Computed values

Crystal; Case; Theory; r_min(Fe–Se) [angstrom]; Sheet deformation energy [eV]
one Fe atom on free-standing monolayer 1H-MoSe2 with O in place of one Se of the upper face; at the transition state for passing through; r²SCAN+rVV10; 2.48; 3.21